DFT results

With DFT-LDA, we obtain for Pd$_3$Cu$_2$In$_2$ (No. 12) an electronic density of states near the Fermi level (within about 0.2 eV) of 0.349 states/eV per atom.
With r2SCAN meta-GGA, we obtain for AgCu (No. 166) (uniaxial strain ∥ [0001]: +0.75%) an electronic density of states near the Fermi level (within about 0.2 eV) of 0.272 states/eV per atom, an average v$_F$ of 12.86 10⁵ m/s, a strain energy E$_s$ of 0.287 meV atom⁻¹ and a uniaxial normal stress (compression negative) of 1.298 GPa.
With r2SCAN meta-GGA, we obtain for Ba2IrO4 (I4/mmm) (+1.6% biaxial strain in the (100) plane, other dimensions held) an electronic density of states near the Fermi level (within about 0.2 eV) of 0.522 states/eV per atom and an average in-plane stress (σ$_{xx}$ + σ$_{yy}$)/2 (tensile > 0) of 3.931 GPa.
With r2SCAN meta-GGA, we obtain for Ag3CuIn2 (Amm2) an electronic density of states near the Fermi level (within about 0.2 eV) of 0.251 states/eV per atom.